DFT results

## orthorhombic NiCo$_6$Ti$_5$ [Immm, #71], (001) facet, 5.9 Å film
hybrid DFT (HSE06) results
work function Φ: 4.42 eV

## Ge3Si2C [P3m1], (11-20) surface, 9.2 Å film
DFT (PBEsol) results
work function Φ: 4.47 eV

## Ga$_4$Ca$_3$Si$_2$, (110)-oriented film, about 8 Å thick (on the ordered crystal's own axes), with Y for the outermost Ca
DFT (r2SCAN) results
work function Φ: 4.22 eV

## Pd2GeSi [P4mm], (110) surface, 9.6 Å film
HISS results
remark: doubtful
work function Φ: 4.80 eV

## Co$_3$Fe$_2$, (0001)-oriented film, about 8 Å thick ({111} on the underlying cubic axes)
PBEsol+SOC results
work function Φ: 4.42 eV

## YMnAu4, (110) surface slab, thickness ~8 Å, Ag replacing the outermost Au atoms
DFT (r2SCAN) results
work function Φ: 4.02 eV

## tetragonal Mg$_2$Ba$_3$ [P4/mmm, #123], (101) facet, 12.6 Å film
DFT (PBEsol) results
work function Φ: 2.72 eV

## ZrCu2Zn [Fm-3m], (110) surface, 4.3 Å film
r2SCAN+D3(BJ) results
work function Φ: 4.18 eV

## tetragonal GaCuHf$_4$ [P4/mcc, #124], (101) facet, 4.0 Å film
BEEF-vdW results
work function Φ: 3.89 eV

## hexagonal Cu$_2$V [P6/mmm, #191], (10-10) facet, 10.7 Å film
DFT (PBEsol) results
work function Φ: 5.18 eV

## monoclinic BiRuSb [P2$_1$/c, #14], (100) facet, 11.4 Å film
hybrid DFT (HSE06) results
work function Φ: 4.60 eV

## orthorhombic AgW$_7$ [Cmmm, #65], (010) facet, 6.6 Å film
hybrid DFT (HSE06) results
work function Φ: 4.86 eV